Calculated properties

Within r²SCAN, CsZrVF7 [Cmcm] is found to have a magnetization M of 0.00 μB per atom. AgLuTe2 [R-3m] was studied in HSE06, where its formation energy per atom equals -0.98 eV/atom. RbTi3PbBi4 [P6/mmm] (no spin) was studied in r²SCAN, where its density ρ equals 7.60 g/cm³, its energy of cohesion equals 3.30 eV/atom and its N(E_F) equals 0.41 per eV per atom. SeS [C2] was studied in QSGW with the vertex, where its QP energy gap at the vertex-corrected QSGW level equals 2.58 eV and its minimum vertical gap E_g,dir at the vertex-corrected QSGW level equals 2.81 eV.